Al2Ga2InN5 (R3m), O_N center (next to 3 Al and 1 Ga), doped with 20% oxygen by r2SCAN → lattice constant a 3.185 Å, lattice constant c 44.38 Å, change in volume per atom 10.00 %
WNi (P4/mmm), (101) surface, 10.8 Å film by MACE-MPA-0 (machine-learned potential) → surface energy 2.47 J/m²
AlBN2 (R3m), (11-20) surface, 7.1 Å film by HSE06@PBE → computed band gap 3.36 eV
L12 Ni3Fe (Pm-3m), (111) surface, 8.2 Å film by PBEsol → density of states within about 0.2 eV of the Fermi level 0.860 states/eV per atom, spin polarisation near the Fermi level -67.91 %, largest spin moment on one atom 2.956 μB
spinel zinc indate by WC → volume 12.7 Å³ per atom
In2SSe (Pmn21) by PBE → hole mass (harmonic mean over directions) 0.660 m_e, shear modulus (Hill average) 14.23 GPa, Young's modulus (Hill average) 33.63 GPa, Poisson's ratio (Hill average) 0.181, longitudinal speed of sound in a polycrystal 2.674 km/s
O8Si3Sn (Immm), V_Si^{0} center (site 1 of 2), 36-site supercell by PBEsol (remark: doubtful: the moment doesn't fit the electron count, so bands are partly filled on this k-mesh) → net spin moment of the cell 3.852 μB, largest spin moment on one atom 0.485 μB
(110) FeNi2Pt surface (Pmmm), film thickness 4.2 Å by PBE → surface energy 1.70 J/m²
(10-10) AlInO3 surface (P63/mmc), film thickness 11.3 Å by r2SCAN → electron affinity 3.84 eV
AsCdP (I212121) by PET-OMAD-S (machine-learned potential) → highest zone-centre vibration of the computed cell 358.7 cm⁻¹, energy of mixing from CdAs2 and CdP2 in the I4122 structure 21.92 meV/atom
Nb2O8TiV (Cm) by HSE06 → largest spin moment on one atom 1.366 μB
MgZnO2 (Pmc21), (010) surface, 22.4 Å film by optB88-vdW → ionization potential 5.06 eV